[r2SCAN with the gap of HSE06, with independent particles] LiAlP2S6 (space group R3): largest principal value of the long-wavelength refractive index n_∞ = 2.55, single-oscillator energy E_0 = 6.7 eV
[r2SCAN+rVV10] orthorhombic Ba4CuGaN4 (space group Cmmm), (010) surface plane: surface energy per unit area = 0.69 J m-2
[r2SCAN meta-GGA] Sc4SbSeBr4 (space group P3m1), (0001) surface: surface energy per unit area = 0.03 J m-2
[Boltzmann equation in PET-MAD, on a structure that the potential relaxed and DFT didn't] monoclinic CuTeSeI (space group P2_1/c), temperature: 300: mean LTC at room temperature (phonon Boltzmann equation, machine-learned force field) = 0.95 W m-1 K-1, κ_L along the highest-κ_L direction (BTE, MLIP, 300 K) = 1.27 W m-1 K-1, LTC in the most thermally resistive direction at room temperature from the phonon Boltzmann equation with MLIP force constants = 0.37 W m-1 K-1, lattice thermal conductivity anisotropy ratio κ_max/κ_min at room temperature (BTE, machine-learned potential) = 3.44, isotopically pure mean κ_L at room temperature (MLIP, BTE) = 0.96 W m-1 K-1, phonon ⟨Γ/ω⟩ at room temperature (MLIP, BTE) = 2.99 %
[r2SCAN meta-GGA] AlHF2 (space group C2/c), (10-1) surface: surface energy per unit area = 0.47 J m-2
[HSE06 hybrid DFT] rhombohedral Al3Ge2Sb3 (space group R3m): calculated bandgap energy = 0.31 eV
[PBEsol, with HSE06's band energies] delafossite AgScO2 (space group R-3m), carriers: electrons: best-axis electron mobility from a full-matrix-element calculation = 170 cm2/V·s, ab-plane electron mobility μ_e for tetragonal, trigonal or hexagonal symmetry = 56 cm2/V·s, electron mobility μ_e in the [001] direction = 170 cm2/V·s, weighted electron mobility μ(m*_DOS/m_e)^(3/2) = 64 cm2/V·s, electron transport relaxation time τ_e = 33 fs, n-type Seebeck coefficient magnitude predicted by that model for 10¹⁸ carriers/cm³ = 410 uV/K
[r2SCAN meta-GGA] stibiotantalite (TaSbO4): magnetic moment per atom = 0.00 μ_B/atom